According to r²SCAN, Ho2 O6 U1 (Immm) has a mean Ho Bader volume of 12.3 Å^3, a mean U Bader volume of 13.6 Å^3 and a mean O Bader volume of 12.1 Å^3.

At the r²SCAN+rVV10 level, Cl2 Si1 Y2 (P-3m1) shows a mean Y Bader volume of 15.8 Å^3, a mean Si Bader volume of 33.4 Å^3 and a mean Cl Bader volume of 32.3 Å^3.